Simulation summary

Crystal & Space group & Case & Theory & Remark & Result \\
\hline
ZrAuGa & Pnma & (001) surface, 11.8 Å film & WC & - & density of states within about 0.2 eV of the Fermi energy 0.859 states/eV per atom \\
WZnAl$_{2}$(100) & I$\bar{4}$m2, No. 119 & 9.2 Å film & DFT (LDA) & - & density of states within about 0.2 eV of the Fermi energy 0.469 states/eV per atom \\
Ti$_{2}$VIr$_{3}$(110) & P4/mmm, No. 123 & 8.0 Å film & BEEF-vdW & - & density of states within about 0.2 eV of the Fermi energy 1.007 states/eV per atom \\
PuPt(001) & Cmcm, No. 63 & 12.7 Å film & DFT (PBEsol) & - & density of states within about 0.2 eV of the Fermi energy 4.081 states/eV per atom; near-E$_{F}$ spin polarization 88.19 %; maximum spin magnetic moment on a single atom 5.023 μB \\
LaCuIn3 & I4mm & (100) surface, 6.8 Å film & DFT (PBEsol) & doubtful & density of states within about 0.2 eV of the Fermi energy 0.579 states/eV per atom \\
CeCoSb$_{2}$(100) & P4/nmm, No. 129 & 4.3 Å film & DFT (PBEsol) & doubtful & density of states within about 0.2 eV of the Fermi energy 1.134 states/eV per atom \\
CaRuRhC$_{2}$ & I$\bar{4}$m2, No. 119 & - & hybrid DFT (HSE06) & - & density of states within about 0.2 eV of the Fermi energy 0.205 states/eV per atom \\
Fe6Ga2Al & C2/m & (100) surface, 7.9 Å film & DFT (PBEsol) & doubtful: the cells may differ in a second way, such as a distortion that only some of them made, so their differences needn't come from the stated change & density of states within about 0.2 eV of the Fermi energy 0.662 states/eV per atom; near-E$_{F}$ spin polarization -33.36 % \\
TiRuP & P$\bar{6}$2m, No. 189 & - & r2SCAN+SOC & - & density of states within about 0.2 eV of the Fermi energy 0.693 states/eV per atom \\
TiMn$_{2}$Ga$_{3}$ & - & (100) thin film, about 8 Å thick ({110} on the underlying tetragonal axes) & DFT (r2SCAN) & doubtful & density of states within about 0.2 eV of the Fermi energy 0.567 states/eV per atom; near-E$_{F}$ spin polarization -12.65 %; maximum spin magnetic moment on a single atom 3.924 μB \\
Zr$_{8}$N$_{3}$O$_{2}$(110) & C2/m, No. 12 & 5.5 Å film & HISS & - & density of states within about 0.2 eV of the Fermi energy 0.513 states/eV per atom \\
NbW$_{2}$Mo(110) & Fm$\bar{3}$m, No. 225 & 6.7 Å film & hybrid DFT (HSE06) & - & density of states within about 0.2 eV of the Fermi energy 0.857 states/eV per atom \\
Zr$_{2}$Ag$_{3}$(110) & I4/mmm, No. 139 & 4.7 Å film & hybrid DFT (HSE06) & - & density of states within about 0.2 eV of the Fermi energy 0.599 states/eV per atom \\
Ag$_{5}$Sn & Cmmm, No. 65 & - & DFT (r2SCAN) & - & density of states within about 0.2 eV of the Fermi energy 0.281 states/eV per atom \\
ScPt$_{2}$Zn$_{2}$Ga$_{2}$(0001) & R$\bar{3}$m, No. 166 & 6.9 Å film & hybrid DFT (HSE06) & - & density of states within about 0.2 eV of the Fermi energy 0.405 states/eV per atom \\
Ta$_{3}$Al & - & (010) thin film, about 10 Å thick (on the ordered crystal's own axes), with In for the outermost Al & DFT (LDA) & - & density of states within about 0.2 eV of the Fermi energy 0.887 states/eV per atom \\
CaZnGe(11$\bar{2}$0) & P$\bar{6}$m2, No. 187 & 6.3 Å film & DFT (r2SCAN) & - & density of states within about 0.2 eV of the Fermi energy 0.520 states/eV per atom \\
V4Pt5Au & P4/mmm & (110) surface, 7.6 Å film & vdW-DF3-opt2 & - & density of states within about 0.2 eV of the Fermi energy 1.253 states/eV per atom \\
Au$_{2}$AgZn & P4/mmm, No. 123 & - & DFT (PBEsol) & - & density of states within about 0.2 eV of the Fermi energy 0.269 states/eV per atom; average Fermi velocity 10.61 10⁵ m/s; Hill-averaged shear modulus G$_{H}$ 24.65 GPa; VRH Young's modulus 69.96 GPa; elastic stiffness c11 157.4 GPa; elastic stiffness c12 130.6 GPa \\
MgInSnBi(110) & P4mm, No. 99 & 12.2 Å film & r2SCAN+SOC & - & density of states within about 0.2 eV of the Fermi energy 0.434 states/eV per atom \\
MgGa$_{2}$(110) & I4/mmm, No. 139 & 10.7 Å film & hybrid DFT (HSE06) & - & density of states within about 0.2 eV of the Fermi energy 0.363 states/eV per atom \\
CoCu$_{6}$(10$\bar{1}$1) & R$\bar{3}$m, No. 166 & 10.8 Å film & DFT (r2SCAN) & - & density of states within about 0.2 eV of the Fermi energy 0.381 states/eV per atom; near-E$_{F}$ spin polarization -26.27 %; maximum spin magnetic moment on a single atom 1.961 μB \\
YNi$_{4}$GaAl$_{2}$ & R$\bar{3}$m, No. 166 & - & HSEsol & - & density of states within about 0.2 eV of the Fermi energy 0.291 states/eV per atom \\
SrPtZn & P-62m & (10-10) surface, 12.5 Å film & DFT (LDA) & - & density of states within about 0.2 eV of the Fermi energy 0.314 states/eV per atom \\
BaAuIn$_{2}$Ge(100) & I4mm, No. 107 & 4.7 Å film & optB88-vdW & - & density of states within about 0.2 eV of the Fermi energy 0.557 states/eV per atom \\
MoReS$_{3}$Te & Pmn2$_{1}$, No. 31 & two-dimensional (2D) nanosheet, 2 layers & rVV10 & doubtful: the differences between the cells may be largely numerical noise or rounding & density of states within about 0.2 eV of the Fermi energy 0.644 states/eV per atom \\
TiPtAu & I4mm, No. 107 & - & hybrid DFT (HSE06) & - & density of states within about 0.2 eV of the Fermi energy 0.316 states/eV per atom; average Fermi velocity 5.497 10⁵ m/s \\
CoPtNi2Al2 & P4mm & (110) surface, 4.0 Å film & DFT (r2SCAN) & - & density of states within about 0.2 eV of the Fermi energy 0.614 states/eV per atom; near-E$_{F}$ spin polarization -7.41 %; maximum spin magnetic moment on a single atom 1.883 μB \\
W2Pt3Pd & Pmm2 & (110) surface, 4.5 Å film & mBEEF & - & density of states within about 0.2 eV of the Fermi energy 0.811 states/eV per atom \\
Co$_{2}$PdSi$_{2}$(100) & P4/mbm, No. 127 & 6.6 Å film & r2SCAN+rVV10 & - & density of states within about 0.2 eV of the Fermi energy 0.525 states/eV per atom; near-E$_{F}$ spin polarization -0.69 %; maximum spin magnetic moment on a single atom 1.529 μB \\
Ti2RuNi2Al5 & P4/mmm & (110) surface, 8.2 Å film & DFT (PBEsol) & - & density of states within about 0.2 eV of the Fermi energy 0.648 states/eV per atom \\
ScAl$_{2}$Si & I$\bar{4}$m2, No. 119 & - & DFT (PBEsol) & - & density of states within about 0.2 eV of the Fermi energy 0.343 states/eV per atom; average Fermi velocity 6.302 10⁵ m/s; Hill-averaged shear modulus G$_{H}$ 78.31 GPa; VRH Young's modulus 185.2 GPa; elastic stiffness c11 171.2 GPa; elastic stiffness c12 78.79 GPa \\